DFT results

Compound & Theory & Remark & Interstitial C E_m ∥ [31̄2̄0] [eV] & Interstitial C E_m ∥ [1̄54̄0] [eV] \\
\hline
C diffusion along the Σ7 (0001) twist grain boundary in hcp Ru & RPBE & the same calculation in r2SCAN missed its lab check & 1.77 & 1.77 \\